Calculated properties

formula	symmetry	system	theory	result
BaGeF6 (barium hexafluorogermanate)	No. 166	F-site vacancy	r²SCAN with HSE06 band edges	transition level above valence band (+1/0) 5.37 eV; transition level below conduction band (+1/0) 3.20 eV; transition level above valence band (0/-1) 5.69 eV; transition level below conduction band (0/-1) 2.88 eV
BaCu6Ge2S8	Pbcm	F on S's site, site 4d at 0.42 0.77 0.25, in the growth that favours it most	r²SCAN with HSE06 band edges	formation energy with Fermi level in mid gap 1.44 eV
CuInMgTe3	No. 8	Mg antisite on the In site, in the growth that favours it most	r²SCAN+rVV10 with HSE06 band edges	formation energy with Fermi level in mid gap 0.06 eV
witherite (barium carbonate)	-	(100) slab, top layer CO3, then 2 Ba	DFT (r2SCAN)	surface energy 0.47 J/m2
MnP-type WP	Pnma	(100) surface, ending in P over W	DFT (r2SCAN)	work function 5.00 eV
CuGa0.75B0.25Se2	No. 122	substitutionally disordered alloy	DFT (r2SCAN)	mean nearest neighbour distances (Ga–Se) 2.42 Å; mean nearest neighbour distances (B–Se) 2.12 Å
Ca2Fe7O11 (001)	No. 12	top layer CaO, then O and Fe, from the bulk band edges	DFT (r2SCAN)	ionization energy 2.51 eV
GeInTe3	No. 148	O atom occupying a Te lattice site, in the growth that favours it most	r²SCAN+rVV10 with HSE06 band edges	formation energy with Fermi level at valence band top (charge +2) 2.42 eV; formation energy with Fermi level at valence band top (charge 0) 1.56 eV; formation energy with Fermi level at valence band top (charge -1) 2.94 eV; formation energy with Fermi level at valence band top (charge -2) 3.82 eV
B12MgSi2	No. 62	In atom occupying a Si lattice site, site 4c at 0.08 0.25 0.87	hybrid DFT (HSE06)	transition level above valence band (+1/0) 0.69 eV; transition level below conduction band (+1/0) 1.95 eV; transition level above valence band (0/-1) 1.34 eV; transition level below conduction band (0/-1) 1.30 eV
ordered GaSb0.25As0.75	No. 215	Si atom occupying a Ga lattice site	r²SCAN+rVV10 with HSE06 band edges	transition level above valence band (+1/0) 0.82 eV; transition level below conduction band (+1/0) 0.01 eV
Bi2Ti4O11	C2/c	Al on Ti's site, site 8f at 0.15 0.26 0.02	r²SCAN with HSE06 band edges	unpaired electrons (charge +2) 1; unpaired electrons (charge +1) 0.00; unpaired electrons (charge -1) 0.00
Si5O(PO4)6 (silicon oxide phosphate)	No. 148	N atom occupying an O lattice site, site 18f at 0.02 0.82 0.41, in the growth that favours it most	r²SCAN with HSE06 band edges	formation energy with Fermi level at valence band top (charge +1) 2.49 eV; formation energy with Fermi level at valence band top (charge 0) 2.63 eV; formation energy with Fermi level at valence band top (charge -1) 5.26 eV